{"compound": "SrHfSb2", "space_group": "R-3m", "method": "r²SCAN", "calculated bandgap energy [eV]": 0.00}